PtAg5 (P-62m), (10-10) surface, 12.8 Å film / DFT (LDA) (remark: doubtful: it includes the strain energy of another functional's geometry) / γ_surf: 1.50 J m⁻²
PtS₂ (Fd3̄m), (001) facet, 7.5 Å film / DFT-PBEsol / γ_surf: 0.91 J m⁻²
AgInTiS₃ (Cmcm), (010) facet, 22.7 Å film / r2SCAN+D3(BJ)-ATM (remark: doubtful: the k-mesh, or the interpolation on it, may be too coarse) / γ_surf: 0.59 J m⁻²
Y2OS2 (P21/c), (001) surface, 6.7 Å film / hybrid DFT (HSE06) / γ_surf: 0.78 J m⁻²
La₃Pt₃Ni (Imm2), (100) facet, 4.0 Å film / DFT-PBEsol / γ_surf: 1.11 J m⁻²
IrF₄ (Fdd2), (100) facet, 11.7 Å film / DFT (r2SCAN) / γ_surf: 0.66 J m⁻²
MgGaAs (C2), (001) facet, 15.0 Å film / hybrid DFT (HSE06) (remark: doubtful: it includes the strain energy of another functional's geometry) / γ_surf: 0.34 J m⁻²
Sc₂Ti₂Sn₂O (I4/mmm), (100) facet, 4.1 Å film / DFT (r2SCAN) / γ_surf: 1.39 J m⁻²